Relaxed structures from a DFT study of P on In's site near the interface of Al2O3 on In-terminated InP(001)

They can include metastable forms and reference structures, such as a clean host or a free molecule. Learned potentials proposed many of the starting structures, and made any amorphous part.

A periodic cell (Al116H4In111O196P97), relaxed in HSE06:
524
Lattice="11.8136 11.8136 0 -11.8136 11.8136 0 0.3338 0.4991 31.6408" pbc="T T T"
In -5.391 5.703 0.019
In -5.397 17.519 0.012
O -3.957 10.82 0.102
O 7.852 10.823 0.101
In 0.499 11.949 0.072
In -11.317 11.95 0.074
In -2.842 3.067 0.162
In 2.733 3.321 0.236
In -0.315 6.296 0.168
In -2.841 14.881 0.161
In 2.736 15.133 0.237
In -0.314 18.11 0.174
In -5.75 11.842 0.438
In 6.059 11.846 0.434
In -2.91 9.213 0.88
In 8.9 9.216 0.878
In -8.897 9.096 0.978
In 2.916 9.095 0.969
P 4.508 4.738 1.567
P 4.509 16.551 1.572
P -1.531 4.649 1.703
P -4.402 13.581 1.708
P 7.407 13.583 1.707
P -1.53 16.461 1.707
P 1.531 1.709 1.82
P 1.358 7.415 1.842
P -4.505 7.472 1.773
P 7.305 7.475 1.768
P 1.535 13.52 1.822
P 1.357 19.231 1.849
P -1.191 10.755 1.852
P 10.617 10.762 1.85
P -7.276 10.626 2.042
P 4.534 10.626 2.035
In -0.006 3.188 3.188
In 3.053 6.07 3.219
In -2.854 12.102 3.204
In 8.954 12.107 3.204
In 0.001 15.001 3.193
In -5.921 15.073 3.151
In 5.889 15.07 3.156
In 3.053 17.882 3.224
In -2.975 6.083 3.26
In 0.029 9.099 3.312
In -2.975 17.904 3.256
In 0.027 20.922 3.31
In -5.849 8.976 3.366
In 5.963 8.98 3.361
In -8.852 12.136 3.381
In 2.962 12.129 3.385
P -1.459 1.762 4.747
P -4.44 4.627 4.745
P 1.534 4.612 4.682
P -1.461 7.568 4.718
P -4.322 10.553 4.685
P 7.486 10.56 4.685
P -7.289 13.582 4.742
P -1.447 13.565 4.747
P 4.524 13.577 4.748
P -4.439 16.447 4.738
P 1.534 16.432 4.694
P -1.465 19.396 4.716
P -7.399 7.572 4.787
P 4.414 7.574 4.782
P 1.539 10.542 4.79
P -10.28 10.555 4.788
In 0.014 0.243 6.195
In -2.942 3.186 6.233
In 2.992 3.181 6.214
In -5.883 6.105 6.234
In 0.06 6.103 6.165
In 5.933 6.115 6.229
In -2.901 9.068 6.206
In 8.912 9.084 6.205
In -5.826 12.028 6.163
In 0.014 12.032 6.201
In 5.983 12.024 6.176
In -2.927 15.009 6.212
In 2.988 14.985 6.222
In 0.061 17.943 6.168
In -8.83 9.086 6.262
In 2.984 9.074 6.272
P 1.511 1.7 7.679
P 4.458 4.645 7.704
P -1.426 4.653 7.677
P -4.395 7.601 7.681
P 1.499 7.568 7.698
P 7.419 7.614 7.675
P -1.427 10.524 7.694
P -7.321 10.573 7.668
P 4.494 10.564 7.679
P 10.375 10.566 7.688
P -4.367 13.493 7.671
P 1.508 13.494 7.678
P 7.423 13.495 7.705
P -1.422 16.482 7.662
P 4.455 16.452 7.71
P 1.489 19.425 7.706
In -5.876 9.079 9.15
In -8.819 12.034 9.139
In -5.829 14.991 9.128
In 0.031 14.982 9.141
In -2.886 17.968 9.136
In 0.042 3.175 9.164
In -2.904 6.126 9.15
In 2.979 6.106 9.18
In 0.013 9.019 9.189
In 5.941 9.075 9.164
In -2.9 12.015 9.152
In 2.972 12.001 9.152
In 8.901 12.022 9.181
In 5.936 14.969 9.176
In 2.97 17.932 9.157
In 0.026 20.923 9.189
P 4.479 7.571 10.638
P -4.384 10.535 10.612
P 1.503 10.501 10.632
P 7.421 10.538 10.645
P -7.288 13.485 10.573
P -1.419 13.49 10.618
P 4.433 13.492 10.62
P -4.358 16.484 10.6
P 1.491 16.466 10.631
P 7.433 16.471 10.627
P 4.451 19.406 10.613
P 1.507 4.634 10.672
P -1.439 7.529 10.702
P -10.324 10.623 10.669
P 10.382 13.516 10.657
P -1.429 19.419 10.661
In 3.112 3.178 12.02
In 6.019 6.154 12.113
In 2.937 8.976 12.103
In -2.946 9.052 12.109
In 8.898 9.074 12.128
In -5.821 12.041 12.086
In 0.028 11.983 12.109
In 5.905 12.009 12.08
In -2.888 14.999 12.064
In 2.951 14.968 12.088
In 8.877 14.972 12.112
In 0.033 17.92 12.145
In 5.948 17.949 12.097
In 2.941 20.868 12.056
In 0.029 6.045 12.226
In 11.821 12.084 12.206
P 4.548 4.633 13.537
P -7.355 10.515 13.455
P 4.445 10.461 13.496
P 7.345 13.544 13.512
P -4.362 13.553 13.532
P 4.472 16.434 13.53
P 1.665 1.806 13.614
P -4.425 7.602 13.604
P -1.524 10.565 13.559
P 10.325 10.565 13.627
P 1.5 13.486 13.561
P -1.408 16.4 13.61
P 1.495 19.435 13.617
P -1.527 4.584 13.75
P 1.448 7.58 13.681
P 7.487 7.578 13.657
In 3.002 11.958 14.937
In 2.845 5.857 14.964
In 5.938 9.097 15.033
In -5.887 9.159 15.004
In -8.704 11.997 14.965
In 8.873 12.191 15.007
In -5.832 14.979 15.049
In 3.04 17.924 14.985
In -0.226 9.001 15.088
In -2.904 12.136 15.081
In -0.079 14.791 15.124
In 5.923 14.998 15.067
In -2.878 17.821 15.122
In -0.084 20.823 15.1
P 1.442 3.345 15.199
In -2.955 6.192 15.174
P -0.646 3.738 15.636
P -1.389 1.82 16.422
P 4.478 7.458 16.448
P 1.346 10.626 16.355
P 4.679 13.196 16.408
P 1.666 16.268 16.372
P 1.378 22.52 16.385
P 7.331 10.732 16.457
P -4.596 10.793 16.453
P -7.14 13.303 16.462
P 4.533 19.387 16.487
P -4.355 16.352 16.634
P 7.395 16.403 16.621
P -1.391 7.477 16.717
P -1.313 13.246 16.695
P -1.328 19.19 16.689
In 2.831 9 17.532
In -3.039 9.146 17.505
In 8.852 9.08 17.573
In -8.877 14.69 17.562
In 2.843 20.842 17.556
In 3.1 14.61 17.661
In 6.324 6.419 17.907
In -5.503 6.433 17.956
In -2.869 14.679 18.064
In 8.852 14.758 18.084
In 0.549 17.68 18.064
In 1.843 5.534 18.201
O 1.448 7.599 18.359
In 6.084 12.128 18.433
In -5.75 12.162 18.448
O 1.381 19.56 18.395
O -4.56 8.119 18.586
O 7.284 8.091 18.586
In 1.044 11.722 18.631
In -10.702 11.711 18.711
O 1.56 13.741 18.825
O 1.561 1.913 18.854
O -4.042 13.211 19.137
O 7.774 13.189 19.138
O -7.462 15.124 19.144
O -9.116 10.326 19.234
O 2.721 10.368 19.15
O 4.43 15.13 19.15
H -2.182 15.809 19.191
H -2.275 3.957 19.297
O -3.226 10.223 19.377
O 8.605 10.206 19.387
O 3.397 5.98 19.689
O 3.392 17.813 19.666
Al 0.794 8.198 19.838
O -6.195 10.229 19.835
O 5.626 10.237 19.799
O -7.464 12.498 19.767
O 4.367 12.521 19.751
O 0.651 16.447 19.833
O 0.807 4.58 19.89
Al -4.699 9.285 19.911
Al 7.113 9.279 19.904
O -5.755 17.636 19.939
Al 0.867 20.155 19.924
Al 4.631 4.777 19.996
O -0.625 9.199 19.959
Al 4.592 16.629 19.991
O 6.067 17.628 19.968
O -0.62 21.064 19.986
Al 1.1 14.736 20.2
Al 1.132 2.875 20.262
Al -1.762 10.66 20.334
Al -7.807 10.853 20.336
Al 3.991 10.871 20.284
O -0.198 11.643 20.262
O -0.204 23.49 20.279
Al 10.048 10.686 20.366
Al -7.448 14.039 20.743
Al 4.379 14.054 20.746
O -0.036 18.883 20.834
O -0.051 7.027 20.878
Al -3.859 13.238 20.938
Al 7.943 13.241 20.946
O -0.403 2.461 21.009
O 2.226 8.32 20.958
O -0.405 14.276 20.985
O 2.269 20.154 21.025
O -5.573 14.001 21.12
O 6.239 14.003 21.129
Al 3.1 18.624 21.14
Al 3.086 6.825 21.181
O 2.562 14.771 21.209
O 2.592 2.895 21.273
O -2.284 12.289 21.307
O 9.52 12.289 21.325
Al 0.439 5.459 21.364
O -4.687 8.236 21.393
O 7.128 8.234 21.385
Al 0.435 17.312 21.361
Al -5.63 6.704 21.529
Al 6.194 6.699 21.513
Al -0.997 8.405 21.636
O -7.072 15.83 21.588
O 4.728 15.827 21.584
Al -1.002 20.234 21.643
O -2.33 9.665 21.723
O 9.475 9.666 21.734
O -3.294 14.885 21.68
O 8.51 14.878 21.7
Al -0.45 12.609 21.827
O 3.16 10.649 21.931
Al 11.352 12.622 21.87
O -8.643 10.654 21.979
Al -1.579 3.25 22.11
O 2.111 5.634 22.11
O 4.543 6.918 22.122
O -4.516 11.961 22.124
O 7.284 11.961 22.132
Al -1.567 15.07 22.1
Al -5.109 15.478 22.121
Al 6.688 15.487 22.127
O 2.092 17.458 22.092
O 4.53 18.734 22.146
O -7.542 12.965 22.35
O 4.249 12.976 22.34
O -0.935 16.729 22.339
O -0.935 4.896 22.352
Al 2.106 9.273 22.504
O -4.907 17.252 22.541
Al 3.047 4.066 22.598
O -10.587 12.713 22.587
O 1.229 12.726 22.564
Al 3.038 15.894 22.577
O 6.896 17.254 22.557
Al 2.128 21.089 22.568
O -2.073 7.417 22.671
Al -3.464 8.614 22.735
Al 8.347 8.615 22.739
O 0.294 9.126 22.659
O -2.068 19.231 22.668
O 0.301 20.942 22.663
Al -5.866 12.883 22.804
Al 5.929 12.889 22.804
Al -2.881 11.495 22.993
Al 8.914 11.498 23.012
Al -8.967 12.132 23.016
Al 2.832 12.113 23.006
O -1.001 11.506 23.258
O 10.8 11.496 23.276
O -0.865 2.298 23.432
O -0.859 14.137 23.431
Al -1.619 6.017 23.62
O -5.331 14.488 23.565
O 6.464 14.492 23.57
Al -1.615 17.832 23.625
O 2.816 8.093 23.685
O 2.824 19.912 23.736
O 1.569 3.741 23.762
O 1.575 15.557 23.754
O 4.112 4.754 23.871
O -3.362 10.009 23.917
O 8.444 10.005 23.925
O 4.104 16.573 23.865
Al 1.02 2.049 23.973
Al 3.762 6.562 23.976
Al -0.045 10.275 23.994
Al 1.017 13.866 23.956
Al 3.773 18.382 23.968
Al -0.048 22.082 24.009
O -4.296 7.724 24.068
O 7.52 7.72 24.064
O -3.022 12.934 24.133
O 8.778 12.934 24.146
O 1.79 10.36 24.183
Al -4.619 17.828 24.242
O 1.777 22.159 24.223
Al -4.621 6.018 24.252
O -2.925 5.206 24.446
O -2.924 17.016 24.439
O 2.762 13.054 24.544
O -0.155 6.367 24.57
O -5.694 12.249 24.583
O 6.106 12.253 24.582
O -9.048 13.064 24.552
O -0.151 18.179 24.574
Al -4.515 13.549 24.79
Al 7.282 13.556 24.794
Al 1.127 5.118 24.862
O 5.243 6.841 24.879
Al 1.135 16.927 24.863
O 5.245 18.649 24.891
Al -1.567 13.461 25.081
Al 10.24 13.453 25.09
Al 2.366 8.964 25.17
Al 2.364 20.774 25.216
Al -3.7 8.972 25.335
Al 8.112 8.966 25.342
O 0.215 1.448 25.42
O 2.561 5.974 25.366
O -0.847 9.588 25.402
O 0.217 13.262 25.409
Al -6.819 16.403 25.392
Al 4.987 16.414 25.39
O -5.076 16.59 25.416
O 6.734 16.589 25.422
O 2.566 17.781 25.376
O -0.848 21.391 25.413
O -5.504 9.585 25.631
O 6.312 9.585 25.632
O -2.413 7.616 25.767
O -2.415 19.422 25.769
Al -3.347 4.14 25.904
Al -0.498 7.786 25.858
Al -3.344 15.952 25.902
Al -0.496 19.592 25.871
O -1.65 3.332 25.968
O -1.649 15.149 25.969
Al -6.445 8.168 26.072
Al 5.368 8.169 26.065
Al -5.769 11.27 26.065
Al 6.04 11.27 26.064
Al -8.156 13.239 26.076
Al 3.655 13.24 26.066
O -7.248 14.81 26.134
O 4.56 14.815 26.13
O -4.033 14.321 26.235
O 7.778 14.322 26.24
O 1.213 8.33 26.32
O 3.684 8.767 26.297
O 3.687 20.575 26.336
O 0.998 4.307 26.445
O 0.998 16.117 26.447
O 1.208 20.135 26.355
O -2.121 12.298 26.486
O 9.694 12.293 26.492
O -7.274 11.85 26.752
O 4.537 11.852 26.752
O -3.25 9.744 26.921
O 8.566 9.738 26.926
Al -1.577 10.541 26.881
Al 10.238 10.536 26.891
Al 0.715 0.998 27.007
O 4.459 5.348 27.012
Al 0.716 12.814 26.997
O 4.46 17.163 27.021
Al 2.582 5.108 27.137
Al 2.582 16.92 27.14
Al -0.441 3.609 27.236
O -0.743 6.562 27.189
Al -2.509 6.662 27.242
O 6.55 7.466 27.248
O 0.213 11.199 27.233
Al -0.441 15.422 27.237
O -0.748 18.366 27.197
Al -2.514 18.472 27.247
O 0.215 23.009 27.241
O -5.27 7.469 27.259
O -9.459 13.273 27.315
O 2.355 13.274 27.309
O -3.187 5.063 27.442
O -4.913 12.108 27.418
O 6.899 12.107 27.415
O -3.193 16.875 27.44
Al -3.419 13.12 27.588
Al 8.392 13.119 27.59
Al 2.567 8.122 27.695
Al 2.569 19.925 27.728
Al -7.04 15.482 27.889
Al 4.774 15.484 27.887
O -0.311 2.018 28.049
O -0.31 13.83 28.044
O 1.905 6.463 28.085
O 1.904 18.265 28.101
Al 5.531 6.342 28.257
Al -4.155 8.87 28.277
Al 7.661 8.868 28.28
Al 5.529 18.155 28.27
O 3.034 3.82 28.363
O -1.008 9.438 28.414
O 3.034 15.63 28.364
O -1.008 21.249 28.423
Al 0.257 6.157 28.547
O 4.145 7.597 28.475
Al -6.453 12.21 28.541
Al 5.358 12.213 28.537
O 4.139 19.397 28.513
O -6.965 13.919 28.63
O 4.85 13.921 28.628
O -5.68 16.455 28.624
O 6.136 16.454 28.629
Al 0.254 17.964 28.554
O -2.98 7.483 28.673
O -5.703 9.69 28.682
O 6.115 9.688 28.68
O -3.269 14.511 28.747
O 8.55 14.51 28.748
O -2.982 19.293 28.679
O -0.155 4.454 28.811
O 1.984 9.557 28.813
Al 0.389 10.395 28.764
O -0.158 16.262 28.816
O 1.983 21.367 28.834
Al 0.389 22.206 28.774
Al -8.78 13.763 28.945
Al 3.032 13.764 28.939
Al -3.957 16.08 28.909
Al 7.86 16.081 28.91
O -2.629 12.147 29.042
O 9.181 12.145 29.043
O -8.145 11.97 29.338
O 3.668 11.971 29.335
Al -1.182 13.061 29.416
Al 10.626 13.063 29.419
Al -6.659 8.561 29.576
Al 5.148 8.561 29.562
Al -1.795 8.411 29.677
Al -1.796 20.221 29.684
O -0.334 7.126 29.811
O -3.317 9.56 29.771
O 8.496 9.557 29.776
O -0.339 18.934 29.817
O 6.046 7.074 29.943
Al 3.003 10.521 29.945
O -0.043 11.735 29.894
O -0.046 23.551 29.898
O -5.752 7.079 29.952
Al -8.806 10.522 29.956
Al -3.804 11.217 29.981
Al 8.006 11.214 29.982
O -5.39 12.065 30.025
O 6.42 12.064 30.022
O 1.707 2.17 30.142
O 1.708 13.981 30.142
Al 0.54 3.511 30.173
Al 0.543 15.322 30.177
O -3.729 4.829 30.628
O -3.732 16.642 30.627
O -0.938 2.515 30.722
O -7.674 9.381 30.704
O 4.131 9.374 30.692
O -0.937 14.325 30.722
H -7.575 14.862 30.845
H 4.244 14.862 30.849
O 1.257 4.748 31.204
O 1.259 16.558 31.208
O -1.449 8.43 31.434
O -9.719 10.848 31.415
O 2.091 10.843 31.405
O -1.445 20.246 31.439
